{"formula": "an isolated pair of neutral Cd and Os atoms", "case": "lowest electronic state found, head-on collision, by centre-of-mass energy", "xc": "scalar-relativistic Hartree-Fock", "remark": "not checked against measurements", "minimum interatomic separation R_min in a collision at 300 eV [Å]": 0.982, "minimum interatomic separation R_min in a collision at 1000 eV [Å]": 0.742, "minimum interatomic separation R_min in a collision at 3000 eV [Å]": 0.546}